DFT results

1. MgCdV2O7 [#5]: r2SCAN average bond length from Cd to its 6 closest atoms 2.363 Å, average bond length from Mg to its 6 closest atoms 2.100 Å
2. Cd2V2O7 [C2/m]: r2SCAN average bond length from Cd to its 6 closest atoms 2.310 Å
3. CaCdCu4O6 [#25]: r2SCAN average bond length from Cd to its 6 closest atoms 2.350 Å